Simulation summary

* Cd₅(BO₃)₃Cl (space group Cm): DFT (r2SCAN) conduction-band density-of-states effective mass 0.37 m₀, CB effective density of states at 300 K 5.7e+18 cm^-3, splitting between the lowest and second-lowest conduction bands 2.32 eV, mh 6.2 m₀, hole density-of-states effective mass 9.8 m₀, effective DOS Nv (T = 300 K) 7.7e+20 cm^-3
* MgIn₂N₂ (space group R3̄m): DFT (r2SCAN) conduction-band density-of-states effective mass 0.098 m₀, CB effective density of states at 300 K 7.7e+17 cm^-3, splitting between the lowest and second-lowest conduction bands 3.27 eV, mh 0.54 m₀, hole density-of-states effective mass 3.8 m₀, effective DOS Nv (T = 300 K) 1.8e+20 cm^-3
* Rb₂B₂P₂O₉ (space group P1̄): DFT (r2SCAN) conduction-band density-of-states effective mass 0.52 m₀, CB effective density of states at 300 K 9.3e+18 cm^-3, splitting between the lowest and second-lowest conduction bands 1.98 eV, mh 7.7 m₀, hole density-of-states effective mass 14 m₀, effective DOS Nv (T = 300 K) 1.3e+21 cm^-3
* SrDyIO₆ (space group P3̄1c): DFT (r2SCAN) conduction-band density-of-states effective mass 0.69 m₀, CB effective density of states at 300 K 1.4e+19 cm^-3, splitting between the lowest and second-lowest conduction bands 0.37 eV, mh 6.0 m₀, hole density-of-states effective mass 9.1 m₀, effective DOS Nv (T = 300 K) 6.9e+20 cm^-3